With r2SCAN-D4/SMD//B3LYP-D4, we obtain for the aqueous cleavage of the Si-O bond of Si(SiH3)3-OH (a cluster model of silicon) by HF with H3O⁺ (3 additional explicit water molecules, 1 M preassociated etchant, direct pathway without adduct formation) (remark: this method missed its lab check) a Gibbs free energy barrier at 25 °C (largest rise from the reactants or any preceding minimum) of 51.9 kJ mol⁻¹ and a decadic logarithm of the Eyring–Polanyi rate per bond in s⁻¹ at 25 °C with the pre-formed etchant complex at 1 mol dm⁻³ of 3.7.
Calculations on CHNH(ads) → CNH(ads) + H(ads) on Si-terminated RhSi(011) (MnP type, axes b < a < c) with harmonic transition-state theory on RPBE//rev-vdW-DF2 yield a log10 k_fwd (s⁻¹) at 200 °C of 1.3, a log10 k_fwd (s⁻¹) at 300 °C of 3.4, a log10 k_fwd (s⁻¹) at 400 °C of 4.9 and a common logarithm of the rate constant of the back reaction in s⁻¹ per site, at 300 °C and unit coverages of 7.9.
With r2SCAN, we obtain for an O atom (bonded to 3 In and 1 Ga; 3.92 Å from the defect) at an O vacancy (charge 0; the missing O was bonded to 3 In and 1 Ga; nearest metals In at 2.1 Å, In at 2.1 Å, Ga at 2.2 Å, In at 2.4 Å and In at 2.6 Å) in In-Ga-Zn oxide (amorphous, 3:1:1 metal atomic ratio) (remark: not checked against measurements; a learned potential made the glass; it may ionize in a larger cell; with the core hole its sign may differ) a ΔE_B(O 1s, initial state) with respect to the pristine-film O average of 0.72 eV and an O 1s binding energy shift without final-state effects, relative to the same atom in the absence of the defect of 0.29 eV.
With transition-state theory on HSE06-D3(BJ)//r2SCAN+rVV10, we obtain for the reaction Ga(CH3)3(g) + H* → Ga(CH3)2* + CH4(g) (exchange with a surface group; the two bonds swap partners) at a surface Si atom on H-covered Si(110) (1.25 nm² cell) (remark: not checked against measurements) a log10(k/s⁻¹) from the adsorbed state at 800 °C of 5.8 and a log10(k/s⁻¹) from the adsorbed state at 1000 °C of 6.8.
Calculations on the reaction [C2H3O2]* + Ru(tmm)(CO)3 → [C2H3O2]Ru(tmm)(CO)2* + CO (Ru(tmm)(CO)3 = tricarbonyl(trimethylenemethane)ruthenium) at a full inhibitor layer of acetic acid (bound by AcOH + OH* → C2H3O2* + H2O; 6.7 per nm²) on OH-terminated amorphous HfO₂ (6.7 OH nm⁻²) (A = 1.19 nm², P = 10 Pa) with transition-state theory on ωB97M-V//r2SCAN+rVV10 (remark: not checked against measurements; an unconfirmed saddle; one patch of a glass that a learned potential made; with estimated vibrations) yield an Arrhenius activation energy for reaction from the adsorbed state (250 °C) of 1.87 eV, a log10 of the first-order rate constant for reaction of the adsorbed species, in s⁻¹, at 250 °C of -4.8, a log10(k_rev/s⁻¹) at 250 °C of 4.3 and a log10 of the fraction of impinging molecules that react at 250 °C of -16.7.
With rev-vdW-DF2//r2SCAN+rVV10, we obtain for the reaction BuNH2 → C4H10N* + H* (by N-H scission; BuNH2 = butylamine) on OH-terminated amorphous Al₂O₃ (7.2 OH nm⁻²) (in-plane cell area 1.11 nm²) (remark: not checked against measurements; one patch of a glass that a learned potential made; the slab has a lower form) a reaction energy from the separated reactants to the adsorbed products of -0.31 eV.
With r2SCAN, we obtain for an In atom (neighbours O at 2.07, 2.07, 2.13, 2.20 and 2.31 Å; nearest metal Ga at 3.21 Å; 3.05 Å from the defect) at interstitial H (charge 0; as H on metal; nearest metals Zn at 1.7 Å, Zn at 1.8 Å, Ga at 2.9 Å, In at 3.0 Å and Zn at 3.1 Å) in In-Ga-Zn oxide (amorphous, 5:1:6 metal atomic ratio) (remark: a learned potential made the glass; the structure isn't a minimum in HSE06; this form is never the stable one in HSE06) a N_s↑ − N_s↓ in the atom's PAW sphere of -0.002 electrons, a p-electron spin moment of the atom within its PAW sphere of -0.002 electrons and an on-site d spin population (PAW sphere) of 0.000 electrons.
With RPBE//r2SCAN+rVV10, we obtain for the etch step (*N)2(*NH)SiF + H2O(g) → (*N)(*NH)SiF(OH) + *NH (H2O breaking the Si-N back bond (to *N)) on β-Si₃N₄(0001) with surface group densities of 6.0 nm⁻² for OH and 6.0 nm⁻² for NH (A_cell = 1.50 nm²) (remark: r2SCAN+rVV10 missed its lab check on barriers; a higher saddle may lie on the way; the saddle covers only a later part of the step; the saddle may be that of another motion; the surface is metastable, as it has a lower form) an E_act (adsorbed reactants → TS) of 1.93 eV and a barrier height relative to the separated reactants of 1.76 eV.
Calculations on the reaction Zn(THF)* + 2 Cl* → Zn vacancy + ZnCl2(THF)(g) at a top Zn atom (originally bonded to 4 Cl) on (100)-oriented δ-ZnCl₂ surface (1.82 nm² slab cell) with rev-vdW-DF2//r2SCAN+rVV10 (remark: not checked against measurements) yield a desorption energy of the volatile etch product of 2.12 eV.
With transition-state theory on optB88-vdW//r2SCAN+rVV10 (no better than guessing on published processes), we obtain for the initial uptake of MoCl5 after the inhibitor (dimethylamino)trimethylsilane (100 Pa; a full layer wherever it stays) on bare W(110) vs. amorphous Si₃N₄, NH₂ and NH densities 4.3 and 4.3 nm⁻² (precursor pressure of 10 Pa) (remark: r2SCAN+rVV10 missed its lab check on sticking probabilities; first steps on ideal surfaces, not a film's selectivity; one patch of a glass that a learned potential made; the slab has a lower form; this approach missed its lab check on selectivity; uptake on Si3N4 may be too high; uptake on W(110) may be too high) a log10 of the uptake rate ratio of W(110) to Si₃N₄ at 250 °C of 0.0, a log10 of the uptake rate ratio of W(110) to Si₃N₄ at 400 °C of 0.0 and a log10 of the uptake rate ratio of W(110) to Si₃N₄ at 550 °C of 0.4.
Calculations on monoclinic (P21/c) Hf0.5Zr0.5O2 with Y on 3.12% of the cation sites and H on 1.56% of the anion sites (stress-free, one quasi-random Zr16Hf15YO63H cell) with r2SCAN yield an ε_r^S (static, mean) of 18.6, a smallest principal component of the clamped static dielectric tensor of 15.5, an intermediate principal static κ at fixed strain of 19.4 and a largest principal static ε_r at constant strain of 21.0.
With rev-vdW-DF2, we obtain for the band of the O-H stretch of weakly hydrogen-bonded OH bonded to Si (the lower in wavenumber of 2 such; one mode per cell) at the reacting site before the step Hf-O-H* + HfCl4 → Hf-O-HfCl3* + HCl (earlier: HfCl4 binds at O-H and loses Cl as HCl, then H2O replaces the grafted group's Cl with OH, releasing HCl (three times)) on Q³ α-cristobalite SiO₂(101) surface (4.9 SiOH nm⁻²) (1.6 nm² per periodic cell) (remark: not checked against measurements) an infrared band strength per cell for out-of-plane polarisation of 15 km/mol.
Calculations on Co replacing Si (Co_Si) in zinc-blende SiGe (alloy with ordered site occupancies, energetically preferred defect structure taken separately for each charge) with r2SCAN (remark: not checked against measurements) yield a defect relaxation volume in charge state -1 at E_F = E_VBM of -2.9 Å3, a V_rel (q = -1, E_F = CBM) of -0.1 Å3, a (dE_f/dε_∥)_min over orientations, (001) biaxial strain, tension positive, q = -1, E_F = E_VBM of 1 meV/%, a largest (most positive) strain derivative of the formation energy among defect orientations, (001) biaxial tension, charge state -1, Fermi level at the valence band maximum of 57 meV/%, a strain derivative of the defect formation energy for uniaxial stress along [110] (tensile strain positive), charge state -1, E_F at the VBM, minimum over defect orientations of 0 meV/% and a max ∂E_form/∂ε for [110] uniaxial stress, tension positive, maximum taken over orientations, charge state q = -1, ε_F = VBM of 28 meV/%.
Calculations on the first intermediate in the aqueous cleavage of the Si-O bond of Si(OSiH3)2F-OSiH3 (a cluster model of SiO2) by F⁻ with NH4⁺ (3 further explicit waters, etchant at 1 mol/L, its parts already together, associative path; at this point: adduct) with B3LYP-D4/C-PCM yield a Si-O bond distance (bond to the leaving group) of 1.672 angstrom.
With r2SCAN + T-matrix and Boltzmann transport, we obtain for a substitutional Ni dopant (Ni_C) in cubic C (Fd3̄m, No. 227) (q = -1, S = 3/2, without phonon–carrier scattering, n_def = 1×10²⁰ cm⁻³) (remark: this method missed its lab check on dopants that give free carriers; leaves out scattering by the defect's spin or reorientation) a drop in κ_lat at T = 300 K of 74 % and a 300 K thermal resistivity rise due to defects of 1.2 m K/kW.
Calculations on anti-site disordering in trigonal Al₃Ni₂ (P3̄m1, No. 164) (S_LRO = 0.90, versus 1 for the ordered crystal and 0 for random site occupancy) with PBEsol yield a root mean square deviation (RMSD) of atomic positions from the lattice sites of 0.11 angstrom and a largest principal strain against the perfect crystal at equal volume (in any cell, uncertain by up to 2 points) of 0.2 %.